First-principles data

Crystal  Symmetry  System  Theory  Result  measured
PtTi2O6  P42/mnm  -  r2SCAN  magnetic moment per atom 0.00 μB per atom  -
La<sub>2</sub>Fe<sub>3</sub>CoGe<sub>4</sub>  C222  (131)-oriented surface, spin-restricted  PBEsol  E<sub>surf</sub> 1.52 J/m2  -
Ta<sub>3</sub>N<sub>2</sub>  P-31m  -  r2SCAN  cell volume per atom 12.3 Å³ per atom  -
CaVSiO<sub>4</sub>F  C2/c  -  r2SCAN+U  cell volume per atom 11.7 Å³ per atom  -
Ba<sub>2</sub>Al<sub>2</sub>Se<sub>5</sub>  C2/c  -  r2SCAN  formation enthalpy -1.69 eV/atom  -
Ti<sub>3</sub>O  P6<sub>3</sub>/mmc  -  r2SCAN  density ρ 4.93 g/cm3; ΔE vs. competing phases 108 meV/atom; atomisation energy per atom 5.65 eV/atom; N(E<sub>F</sub>) 0.62 per eV per atom  -
SrSn<sub>4</sub>  R-3m  -  r2SCAN+rVV10  formation enthalpy -0.33 eV/atom  -
RbK2Na6Sb3  No. 164  -  HSEsol  cell volume per atom 28.6 Å³ per atom  -
Mg9N2Te6  Fm-3m  -  r2SCAN+rVV10  magnetic moment per atom 0.00 μB per atom  -
Ti<sub>3</sub>Fe<sub>3</sub>GaSi<sub>2</sub>  P-62m  (20-21)-oriented surface  r2SCAN  E<sub>surf</sub> 2.22 J/m2  -
CaAu3BiF2  P-4m2  -  r2SCAN  magnetic moment per atom 0.00 μB per atom  -
YSbSe  P4/nmm  -  r2SCAN  formation enthalpy -1.53 eV/atom  -
Mn2CrTeS2  Ibam  (011) surface  r2SCAN  E<sub>surf</sub> 0.37 J/m2  -
In<sub>4</sub>As<sub>2</sub>Se<sub>3</sub>  Cc  -  r2SCAN+rVV10  formation enthalpy -0.52 eV/atom  -
MnWSiS6  P1  -  r2SCAN+rVV10  magnetic moment per atom 0.00 μB per atom  -
LaCuS<sub>2</sub>  P3m1  -  r2SCAN  density ρ 4.86 g/cm3; ΔE vs. competing phases 134 meV/atom; atomisation energy per atom 5.01 eV/atom  LaCuS2 (monoclinic, P21/c): density 5.3 g/cm³ (single crystal, X-ray density)